Ca4ScSbSe4 (space group I4/m) was studied in vdW-DF3-opt2, where its total magnetic moment per atom equals 0.00 μB/atom.

Within DFT (r2SCAN), ErMoAl4Ge2 (space group R-3m) (remark: 4f moments left out) is found to have a total magnetic moment per atom of 0.00 μB/atom.

Within r2SCAN+rVV10, GeTe2 (space group Ibam) is found to have a total magnetic moment per atom of 0.00 μB/atom.

Within DFT (r2SCAN), K3Sc(O2)3 (space group R-3c) is found to have a total magnetic moment per atom of 0.00 μB/atom.

LuCu5S4 (space group P2/m) was studied in DFT (r2SCAN), where its total magnetic moment per atom equals 0.00 μB/atom.

YNpIr3In (space group P-3m1) was studied in DFT (r2SCAN), where its total magnetic moment per atom equals 0.00 μB/atom.

Fe2Se5 (space group Cmm2) was studied in DFT (r2SCAN), where its total magnetic moment per atom equals 0.00 μB/atom.

Within DFT (r2SCAN), HfNb2B4 (space group Immm) is found to have a total magnetic moment per atom of 0.00 μB/atom.

MnO2 (space group C2/m) was studied in r2SCAN+U (remark: the magnetic order is undecided), where its total magnetic moment per atom equals 0.73 μB/atom.

Within r2SCAN+U, RbNaCoO3 (space group Cmcm) is found to have a total magnetic moment per atom of 0.00 μB/atom.

TaNbN2 (space group I-4) was studied in DFT (r2SCAN), where its total magnetic moment per atom equals 0.00 μB/atom.

Within hybrid DFT (HSE06), LiLaTiO4 (space group P4/nmm) is found to have a total magnetic moment per atom of 0.00 μB/atom.

Ni3BSb (space group Pm-3m) was studied in DFT (r2SCAN), where its total magnetic moment per atom equals 0.00 μB/atom.

Within r2SCAN+U, Sr5Mn2O9 (space group Cm) is found to have a total magnetic moment per atom of 0.00 μB/atom.

Within DFT (r2SCAN), Ni3In2Ga (space group P6/mmm) is found to have a total magnetic moment per atom of 0.00 μB/atom.

CuAl3Te5 (space group C2221) was studied in r2SCAN+rVV10, where its total magnetic moment per atom equals 0.00 μB/atom.